We ran r2SCAN+rVV10 on Bi2SeS2 in R-3m and found that its nearest-neighbour Bi–S distance is 2.73 Å and its nearest-neighbour Bi–Se distance is 3.07 Å.
When monoclinic BaCl2·2H2O in P21/c, No. 14 is calculated with r2SCAN meta-GGA, the nearest-neighbour O–H distance is 0.97 Å, the nearest-neighbour H–Cl distance is 2.14 Å and the nearest-neighbour Ba–O distance is 2.84 Å.
When monoclinic Ag2CdSiTeSe3 in Cm, No. 8 is calculated with r2SCAN+rVV10, the nearest-neighbour Si–Se distance is 2.28 Å, the nearest-neighbour Si–Te distance is 2.52 Å, the nearest-neighbour Ag–Se distance is 2.61 Å and the nearest-neighbour Cd–Se distance is 2.68 Å.
We ran r2SCAN meta-GGA on TiRuO4 in Cmmm and found that its nearest-neighbour Ti–O distance is 1.96 Å and its nearest-neighbour Ru–O distance is 1.97 Å.
When In2Cr3F8 in P-1 is calculated with r2SCAN+U+rVV10, the nearest-neighbour Cr–F distance is 1.91 Å and the nearest-neighbour In–F distance is 2.25 Å.
When Ga2Ti5N3 in R-3m is calculated with r2SCAN meta-GGA, the nearest-neighbour Ti–N distance is 2.06 Å and the nearest-neighbour Ga–Ti distance is 2.76 Å.
We ran r2SCAN meta-GGA on MgBe2Se3 in Cc and found that its nearest-neighbour Be–Se distance is 2.23 Å and its nearest-neighbour Mg–Se distance is 2.52 Å.
We ran r2SCAN meta-GGA on monoclinic scandium metaphosphate (ScP3O9) in Cc, No. 9 and found that its nearest-neighbour P–O distance is 1.48 Å and its nearest-neighbour Sc–O distance is 2.07 Å.